Simulation summary

## La2TiPd3Sb4 [P-4m2]
r²SCAN results
nearest-neighbour Pd–Sb distance: 2.62 Å
nearest-neighbour Ti–Sb distance: 2.76 Å
nearest-neighbour La–Pd distance: 3.47 Å

## Ti3NiIr2In2Ga [Amm2]
r²SCAN results
average atomic basin volume of titanium from Bader analysis: 10.2 Å³
average atomic basin volume of nickel from Bader analysis: 14.6 Å³
average atomic basin volume of iridium from Bader analysis: 23.3 Å³
average atomic basin volume of indium from Bader analysis: 18.3 Å³
average atomic basin volume of gallium from Bader analysis: 14.3 Å³

## ZrPd9Cu2 [P4/mmm]
r²SCAN results
R at λ = 450 nm: 57 %
R at λ = 550 nm: 59 %
R at λ = 633 nm: 59 %
R at λ = 650 nm: 61 %

## Y5SeS5 [C2/m]
r²SCAN results
bulk modulus B: 78 GPa

## Hf4TiRh3 [Pmmm]
r²SCAN results
remark: metallic, and in good metals electrons carry most of the heat
Pugh's ratio B/G: 2.94
P-wave velocity VP: 4.33 km/s
vt: 2.10 km/s
Debye velocity: 2.36 km/s
Debye temperature TD: 269 K
minimum phonon thermal conductivity: 0.70 W m⁻¹ K⁻¹

## Hf2Pd9Te [P4/mmm]
r²SCAN results
G-modulus: 51.4 GPa
Young modulus: 139 GPa
Poisson ratio (ν): 0.36
density: 12.3 g cm⁻³
bulk modulus (K): 160 GPa
universal anisotropy: 0.55

## C4H8Cl2O [C2/c]
r²SCAN results
r²SCAN energy gap without spin-orbit interaction: 4.15 eV

## Sc6NiGe2 [P-62m]
r²SCAN results
unscreened Drude plasma frequency ħω_p: 2.32 eV
minimum unscreened ħω_p over polarizations: 1.34 eV
lowest plasmon excitation energy: 14.84 eV
solar absorptance αs (opaque): 50 %
fraction of daylight transmitted by a 10-nm-thick film: 31 %
width of the hyperbolic region: 0.00 eV

## Ba2Pd4Ga3Ge [P-4m2]
r²SCAN results
plasma frequency: 4.18 eV
vF,rms: 5.10 ×10⁵ m/s
ρ0 × λ: 15.5 ×10⁻¹⁶ Ω m²
ωp,min: 2.35 eV
largest intraband plasma frequency: 4.84 eV
resistivity × MFP along the best axis: 11.6 ×10⁻¹⁶ Ω m²

## SrAgAu2Al [I-4m2]
r²SCAN results
imaginary part of the dielectric constant due to interband transitions at 3 eV: 3.6
imaginary part of the dielectric constant due to interband transitions at 5 eV: 4.4

## NaRaScSi2O7 [P21/m]
r²SCAN results
r²SCAN energy gap without spin-orbit interaction: 5.21 eV

## TaPd9Sn2 [P4/mmm], 119Sn Mössbauer spectrum
r²SCAN results
Sn isomer shift relative to CaSnO3 or SnO2: 1.66 mm/s
Sn Mössbauer ΔEQ: -0.05 mm/s
tin electric field gradient (Vzz): 0.59 ×10²¹ V/m²
electric field gradient asymmetry η at the tin nucleus: 0.00

## ReBr2Cl2 [C2/m]
r2SCAN+rVV10 results
hole effective mass at 20° from the a axis: 2.3 m0
m* of holes at 20° from the normal to (001): 2.9 m0
m*h,b: 5.0 m0

## Tl2TcBr2Cl4 [I4/mmm]
r2SCAN+SOC results
anisotropy constant K: -0.54 MJ/m³
magnetocrystalline anisotropy energy: -0.82 meV per magnetic atom

## Sc2Rh4ZnSn [R-3m]
r²SCAN results
volume: 15.5 Å³ per atom

## IrAu5Zn6 [C2/m]
r²SCAN results
imaginary part of the dielectric constant due to interband transitions at 3 eV: 11
imaginary part of the dielectric constant due to interband transitions at 5 eV: 5.9

## Ag2InSe3 [Cc]
r2SCAN+rVV10 results
average atomic basin volume of silver from Bader analysis: 22.9 Å³
average atomic basin volume of indium from Bader analysis: 21.2 Å³
average atomic basin volume of selenium from Bader analysis: 31.2 Å³

## K2YGaBr6 [R3]
r2SCAN+rVV10 results
volume: 35.1 Å³ per atom

## Rb2AuH [Cmcm]
r2SCAN+rVV10 results
average atomic basin volume of rubidium from Bader analysis: 31.7 Å³
average atomic basin volume of gold from Bader analysis: 38.5 Å³
average atomic basin volume of hydrogen from Bader analysis: 25.2 Å³

## GaSiSe [R-3m]
r2SCAN+rVV10 results
average Ga Bader charge: 0.77 e
average Si Bader charge: -0.03 e
average Se Bader charge: -0.74 e

## La2Ti3O9 [C2/m]
r²SCAN results
average La Bader charge: 2.18 e
average Ti Bader charge: 2.35 e
average O Bader charge: -1.27 e

## K2GeSe2S [C2/m]
r2SCAN+rVV10 results
nearest-neighbour Ge–S distance: 2.29 Å
nearest-neighbour Ge–Se distance: 2.30 Å
nearest-neighbour K–Se distance: 3.20 Å

## Tl2ZnVF6 [Fm-3m]
r2SCAN+U results
spacing between the uppermost valence band and the next one of like spin: 0.00 eV
energy separation between the spin-up and spin-down valence-band maxima: 2.80 eV

## MgRh2Al [Fm-3m]
r²SCAN results
position of the reflectivity dip: 430 nm
reflectance at the dip: 40 %